DFT results

According to B3LYP-D4/C-PCM with no outer waters, [SbF(OH)4]²⁻ dissolved in water (distorted square pyramidal, singlet) has a Sb–F bond length of 2.347 Å, a shortest Sb–OH bond length of 2.066 Å and a greatest antimony–oxygen distance to coordinated OH⁻ of 2.230 Å.